- Na3NpS6Sr2 (C2/m): r2SCAN+rVV10 shifted to the HSE06 gap zero-frequency electronic refractive index 2.23, ion-clamped dielectric constant 4.99, real part of the complex refractive index at 589 nm 2.45, double refraction at long wavelengths 0.099, birefringence at a wavelength of 589 nm 0.166, direct optical absorption onset E_onset at 1 μm⁻¹ 1.99 eV
- S4SnTe (C2/m): r2SCAN+rVV10 shifted to the HSE06 gap zero-frequency electronic refractive index 3.35, ion-clamped dielectric constant 11.2, real part of the complex refractive index at 589 nm 4.32, double refraction at long wavelengths 0.434, birefringence at a wavelength of 589 nm 1.436, direct optical absorption onset E_onset at 1 μm⁻¹ 1.65 eV
- (NH4)2Mg3(SO4)3(OH)2·2H2O (Cmc21): r2SCAN+rVV10 shifted to the HSE06 gap zero-frequency electronic refractive index 1.56, ion-clamped dielectric constant 2.44, real part of the complex refractive index at 589 nm 1.57, double refraction at long wavelengths 0.006, birefringence at a wavelength of 589 nm 0.006, Abbe value 89
- Ba2Cu3O6Sm (P4/mmm): r2SCAN shifted to the HSE06 gap zero-frequency electronic refractive index 2.19, ion-clamped dielectric constant 4.82, real part of the complex refractive index at 589 nm 2.32, double refraction at long wavelengths 0.313, birefringence at a wavelength of 589 nm 0.424, direct optical absorption onset E_onset at 1 μm⁻¹ 2.88 eV
- RbCeTeCl2 (Cmcm): r2SCAN+rVV10 shifted to the HSE06 gap zero-frequency electronic refractive index 1.97, ion-clamped dielectric constant 3.88, real part of the complex refractive index at 589 nm 2.06, double refraction at long wavelengths 0.219, birefringence at a wavelength of 589 nm 0.294, direct optical absorption onset E_onset at 1 μm⁻¹ 3.08 eV
- Cs2LaO6Pu (Fm-3m): r2SCAN shifted to the HSE06 gap zero-frequency electronic refractive index 2.17, ion-clamped dielectric constant 4.71, real part of the complex refractive index at 589 nm 2.29, Abbe value 11, direct optical absorption onset E_onset at 1 μm⁻¹ 3.24 eV, theoretical excess of the optical onset over the energy gap 0.20 eV
- C22H46N6S2 (P-1): r2SCAN+rVV10 shifted to the HSE06 gap zero-frequency electronic refractive index 1.67, ion-clamped dielectric constant 2.79, real part of the complex refractive index at 589 nm 1.70, double refraction at long wavelengths 0.115, birefringence at a wavelength of 589 nm 0.128, Abbe value 40
- Bi4I2Ru (I4/m): r2SCAN shifted to the HSE06 gap+SOC zero-frequency electronic refractive index 3.59, ion-clamped dielectric constant 12.9, real part of the complex refractive index at 589 nm 3.75, double refraction at long wavelengths 0.232, birefringence at a wavelength of 589 nm 0.400, direct optical absorption onset E_onset at 1 μm⁻¹ 1.11 eV
- Br5PaRb (C2/c): r2SCAN+rVV10 shifted to the HSE06 gap zero-frequency electronic refractive index 1.77, ion-clamped dielectric constant 3.13, real part of the complex refractive index at 589 nm 1.80, double refraction at long wavelengths 0.058, birefringence at a wavelength of 589 nm 0.063, Abbe value 35
- AlPo2Tl (I4/mcm): r2SCAN+rVV10 shifted to the HSE06 gap zero-frequency electronic refractive index 3.58, ion-clamped dielectric constant 12.8, real part of the complex refractive index at 589 nm 4.31, double refraction at long wavelengths 0.007, birefringence at a wavelength of 589 nm 0.454, direct optical absorption onset E_onset at 1 μm⁻¹ 1.02 eV
- CsI6MgTi (C2): r2SCAN+U+rVV10 shifted to the HSE06 gap zero-frequency electronic refractive index 1.94, ion-clamped dielectric constant 3.75, real part of the complex refractive index at 589 nm 2.04, double refraction at long wavelengths 0.042, birefringence at a wavelength of 589 nm 0.066, direct optical absorption onset E_onset at 1 μm⁻¹ 2.71 eV
- Ce2N2Se (P-3m1): r2SCAN shifted to the HSE06 gap zero-frequency electronic refractive index 3.17, ion-clamped dielectric constant 10.0, real part of the complex refractive index at 589 nm 4.32, double refraction at long wavelengths 0.091, birefringence at a wavelength of 589 nm 0.073, direct optical absorption onset E_onset at 1 μm⁻¹ 2.13 eV
- Cr2FeO8Tl (C2/m): r2SCAN+U shifted to the HSE06 gap zero-frequency electronic refractive index 2.21, ion-clamped dielectric constant 4.91, real part of the complex refractive index at 589 nm 2.37, double refraction at long wavelengths 0.079, birefringence at a wavelength of 589 nm 0.110, Abbe value 8.8
- C40H28CuN2O6 (P-1): r2SCAN+rVV10 shifted to the HSE06 gap zero-frequency electronic refractive index 1.93, ion-clamped dielectric constant 3.74, real part of the complex refractive index at 589 nm 2.12, double refraction at long wavelengths 0.571, birefringence at a wavelength of 589 nm 0.892, direct optical absorption onset E_onset at 1 μm⁻¹ 2.48 eV
- C7H5Br2NO2 (P-1): r2SCAN+rVV10 shifted to the HSE06 gap zero-frequency electronic refractive index 1.90, ion-clamped dielectric constant 3.62, real part of the complex refractive index at 589 nm 1.98, double refraction at long wavelengths 0.574, birefringence at a wavelength of 589 nm 0.675, Abbe value 15
- h-MnO3Y (P6_3cm): r2SCAN+U shifted to the HSE06 gap zero-frequency electronic refractive index 2.07, ion-clamped dielectric constant 4.30, real part of the complex refractive index at 589 nm 2.18, double refraction at long wavelengths 0.086, birefringence at a wavelength of 589 nm 0.038, direct optical absorption onset E_onset at 1 μm⁻¹ 2.59 eV; vs measured: refractive index 4 (hexagonal, far infrared, 15 to 50 cm-1, far-infrared transmission)